Computed values

Task: estimate the r²SCAN with a full core hole result for an O atom (neighbours Zn at 1.95 Å (which has 5 O), In at 2.07 Å (5 O), In at 2.08 Å (6 O)) in amorphous InGaZnO4 (defect-free, quenched sample 7, 1 eV broadening, energy scale calibrated to ZnO's measured peak) (remark: such values missed their lab check; a learned potential made the glass).
Answer: O K-edge XANES peak energy (peak 5 of 5) 547.1 eV